DFT results

the reaction SiH3CH3* → CH3* + SiH3* on Si-terminated Mo3Si(110) precovered with 8.9 Cl per nm², 1.35 nm² cell by rev-vdW-DF2 (remark: the layer rearranges into a higher form than its reference, and a lower one may exist) => dTS(C-Si), breaking bond 2.52 Å, ν_imag of the transition state (magnitude, slab frozen) 49 cm^-1, total net Bader charge of the adsorbed species in the TS geometry -0.14 e, ZPE correction to Ea,fwd 0.04 eV